DFT results

Au4Pb2As3Sb in Cm / PBEsol / density of electronic states g(E) within roughly 0.4 eV on either side of the Fermi level 0.385 states/eV per atom
(010) SnGeSi4 surface in Imm2, 8.0 Å film, hydrogen-capped / LDA / calculated minimum direct band gap 0.901 eV
Ga6P3Sb2As in C2 / PBEsol (remark: doubtful: it includes the strain energy of another functional's geometry) / formation energy -0.2 eV atom⁻¹
PdIn2, slab model of the (010) surface, about 7 Å thick ({100} on the underlying tetragonal axes), with Ga for the outermost In / PBEsol / workfunction 4.5 eV
Sb2Se3 in Pnma, freestanding sheet, 2 layers / PBE+D3(BJ) / calculated band gap Eg 0.7 eV; vs observed: bulk Sb2Se3 (orthorhombic, Pnma): band gap 1.2 eV (0 K, approximate)
(100) LaScTe surface in P4/nmm, 8.9 Å film / PBE / surface energy per unit area 0.8 J/m2
(10-10) ZnNiTe2 surface in P-3m1, 7.3 Å film / r2SCAN / density of electronic states g(E) within roughly 0.2 eV on either side of the Fermi level 0.462 states/eV per atom
Al4As3P in P-43m, neutral missing phosphorus atom (VP), 32-atom cell / r2SCAN / average outward breathing displacement of the defect's nearest neighbours -0.140 angstrom / maximum host-atom displacement 0.140 angstrom
In2AlSb3 in I-4m2, Ga substituting for Al, 1 in 5 / PBE (remark: doubtful: it includes the strain energy of another functional's geometry) / substitutional energy 0.1 eV
PdNi in R-3m, (11-20) surface, 9.3 Å film / PBE / workfunction 4.3 eV
MgPbSSe in R3m, (11-20) surface, 8.1 Å film / PBEsol (remark: doubtful: it includes the strain energy of another functional's geometry) / surface energy per unit area 0.5 J/m2
Ba2TiSnO6 in Amm2, bismuth incorporated on the titanium sublattice (BiTi), 1 in 4 / PBEsol / lattice constant a 8.186 angstrom / lattice constant b 5.844 angstrom / lattice parameter c 5.852 angstrom / ⟨d⟩ from the doped site to its 4 NNs 2.173 angstrom / relative variation of the volume per atom 3.140 %
(10-10) w-InN surface, 12.3 Å film / PW91 / calculated band gap Eg 0.2 eV; vs observed: bulk InN (wurtzite, P63mc): band gap 0.7 eV (298 K, approximate)
Cd4SO3 in Pm-3m / r2SCAN / bulk modulus K 121 GPa
(110) B2 RhAl surface, 17.0 Å film / PBEsol / density of electronic states g(E) within roughly 0.2 eV on either side of the Fermi level 0.305 states/eV per atom
C54 TiSi2 in Fddd, (010) surface, 6.1 Å film / PBEsol / surface energy per unit area 2.1 J/m2